compound	symmetry	case	theory	remark	result
tetragonal ZrTiPdIn(110) surface	P4mm	12.8 Å thick	MGGAC	-	density of states within about 0.2 eV of the Fermi level 0.912 states/eV per atom
MgY2Au	-	film with its surfaces parallel to the (110) planes, ca. 8 Å thick, outermost gold exchanged for palladium	v2-sregTM	doubtful	density of states within about 0.2 eV of the Fermi level 1.072 states/eV per atom
monoclinic Zr6N5O(010) surface	C2/m	4.8 Å thick	PBEsol	-	density of states within about 0.2 eV of the Fermi level 0.699 states/eV per atom
cubic NbCoNiAl(110) surface	F-43m	6.3 Å thick	PBEsol	-	density of states within about 0.2 eV of the Fermi level 0.744 states/eV per atom; largest spin moment on one atom 0.000 μB
tetragonal RbCuFCl2(100) surface	I4/mcm	3.6 Å thick	r²SCAN+D4	doubtful: the k-mesh, or the interpolation on it, may be too coarse	density of states within about 0.2 eV of the Fermi level 0.256 states/eV per atom
ScPd2Cu	I4/mmm	(100) surface, 10.1 Å film	HSEsol	-	density of states within about 0.2 eV of the Fermi level 0.272 states/eV per atom
tetragonal Ta5VMo4	P4/mmm	-	BEEF-vdW	-	density of states within about 0.2 eV of the Fermi level 0.910 states/eV per atom
hexagonal Zr3Pt2AuAl3(10-10) surface	P-62m	11.8 Å thick	r²SCAN+SOC	-	density of states within about 0.2 eV of the Fermi level 0.527 states/eV per atom
tetragonal Ta2NbGe2(100) surface	P4/mbm	3.4 Å thick	r2SCAN	-	density of states within about 0.2 eV of the Fermi level 0.941 states/eV per atom
HfIn2	-	(010) film, about 14 Å thick	PBEsol	-	density of states within about 0.2 eV of the Fermi level 0.422 states/eV per atom
Sc2SbSe	P-6m2	(11-20) surface, 7.9 Å film	r2SCAN	-	density of states within about 0.2 eV of the Fermi level 0.650 states/eV per atom
rhombohedral CoPdGe2Si2	R3m	-	HSEsol	-	density of states within about 0.2 eV of the Fermi level 0.176 states/eV per atom
TaSe3	P21/m	sheet, 2 layers	r²SCAN+D3(BJ)	-	density of states within about 0.2 eV of the Fermi level 0.131 states/eV per atom
tetragonal CaMgPt2Al(100) surface	I-4m2	12.3 Å thick	LDA	-	density of states within about 0.2 eV of the Fermi level 0.399 states/eV per atom
trigonal SnTe2 (tin ditelluride)	P-3m1	(0001) facet, 11.3 Å thick	HSE06	-	density of states within about 0.2 eV of the Fermi level 0.207 states/eV per atom
orthorhombic Zr3TaSi2(110) surface	Fmm2	6.8 Å thick	rMS-RPBEl	-	density of states within about 0.2 eV of the Fermi level 0.877 states/eV per atom
hexagonal YbZnSn	P63mc	-	r²SCAN+rVV10	doubtful	density of states within about 0.2 eV of the Fermi level 1.675 states/eV per atom
PtCuAl	-	film with its surfaces parallel to the (110) planes, ca. 8 Å thick, outermost copper exchanged for silver	PBEsol	-	density of states within about 0.2 eV of the Fermi level 0.401 states/eV per atom
trigonal RhCu2Al3(11-20) surface	P-3m1	8.4 Å thick	PBEsol	doubtful	density of states within about 0.2 eV of the Fermi level 0.358 states/eV per atom
Zr2IrPtSi2	Pmn21	(010) surface, 13.1 Å film	r2SCAN	-	density of states within about 0.2 eV of the Fermi level 0.544 states/eV per atom
hexagonal Y2RhGa3(10-10) surface	P63/mmc	4.7 Å thick	vdW-DF-C09	-	density of states within about 0.2 eV of the Fermi level 0.936 states/eV per atom
Mg4Pt2PdAg	R-3m	(11-20) surface, 6.7 Å film	r2SCAN	doubtful	density of states within about 0.2 eV of the Fermi level 0.374 states/eV per atom
tetragonal Zr2AuAl2(100) surface	P4/mbm	9.8 Å thick	HSE06	-	density of states within about 0.2 eV of the Fermi level 0.456 states/eV per atom
FeCo3Ga2	P4/mmm	-	PBEsol	-	density of states within about 0.2 eV of the Fermi level 0.462 states/eV per atom; spin polarisation near the Fermi level 14.40 %; largest spin moment on one atom 2.815 μB
ZrTiB4	P6/mmm	(11-20) surface, 6.2 Å film	GAM	-	density of states within about 0.2 eV of the Fermi level 0.419 states/eV per atom
tetragonal La3W2N6(101) surface	I4/mmm	7.8 Å thick	r2SCAN	-	density of states within about 0.2 eV of the Fermi level 0.254 states/eV per atom
hexagonal Cu3In	P63/mmc	-	PBEsol+D3(BJ)	-	density of states within about 0.2 eV of the Fermi level 0.322 states/eV per atom
LaYCo2	Amm2	(010) surface, 8.0 Å film	r2SCAN	-	density of states within about 0.2 eV of the Fermi level 0.841 states/eV per atom
orthorhombic ZrTiSi4(100) surface	Pmma	3.6 Å thick	PBEsol	doubtful	density of states within about 0.2 eV of the Fermi level 0.612 states/eV per atom
trigonal Hf2TaC2N(11-20) surface	P3m1	4.8 Å thick	optB88-vdW	-	density of states within about 0.2 eV of the Fermi level 0.475 states/eV per atom
tetragonal Zr3RuFe2(101) surface	P4/mmm	12.0 Å thick	PBEsol	-	density of states within about 0.2 eV of the Fermi level 0.772 states/eV per atom; spin polarisation near the Fermi level 13.00 %; largest spin moment on one atom 0.619 μB
tetragonal Y5Cu4Ga(110) surface	P4/mmm	7.3 Å thick	PBEsol	-	density of states within about 0.2 eV of the Fermi level 0.863 states/eV per atom